Simulation summary

Crystal; Symmetry; System; Method; Electronic density of states near the Fermi level (within about 0.2 eV) [states/eV per atom]
NbPdSi(010) slab; Pnma; film 3.7 angstroms in thickness; GGA-PBEsol; 0.847
Pd₅Zn₂Si(100) slab; Pbam; film 8.1 angstroms in thickness; GGA-PBEsol; 0.384